Calculated properties

Compound; Space group; System; Theory; Remark; Result
ZrPtGe; F-43m; -; r²SCAN; doubtful: it includes the strain energy of another functional's geometry; ΔH_f -1.13 eV atom⁻¹
Mg2AuCd; Fm-3m; (110) surface, 9.4 Å film; MACE-MPA-0 (machine-learned potential); -; E_surf 0.58 J m-2
CoCuAl; F-43m; palladium-for-copper substitution (PdCu), 1 of 8 replaced; GGA-PBEsol; -; "total spin moment per cell 6.162 μ_B; max. atomic spin moment m_s 0.963 μ_B"
2H-WTe2; P63/mmc; sheet, 2 layers; LDA; doubtful; CBM effective mass 0.46 m_0